Computed values

trigonal GeHfS₂Te₂ (space group P3̄m1) by vdW-DF-C09 → ΔEf -0.63 eV/atom
Gd2S3-type Y₂O₃ by TPSS (remark: doubtful: it includes the strain energy of another functional's geometry) → ΔEf -3.58 eV/atom; vs experiment: Y2O3 (Ia-3): formation enthalpy -1906 kJ/mol (298 K)
La3Pd4Ag4 (space group Immm) by DFT-r2SCAN → ΔEf -0.54 eV/atom
MgPb3SnTe5 (space group R3m), R3m order with 7% unlike pairs by DFT-r2SCAN → ΔEf -0.54 eV/atom
tetragonal Bi₂FeScO₆ (space group P4/mmm) by DFT-r2SCAN → ΔEf -1.71 eV/atom
monoclinic ordered Sr₀.₅Ca₀.₅As₂O₄ (space group Cm) by MACE-MPA-0+D3(BJ) (machine-learned potential) → ΔEf -1.98 eV/atom
triclinic Au₇Al (space group P1̄) by DFT-HSE06 (remark: doubtful: it includes the strain energy of another functional's geometry) → ΔEf -0.12 eV/atom
monoclinic TiPtTe₄ (space group P2/m) by r2SCAN+D3(BJ) → ΔEf -0.53 eV/atom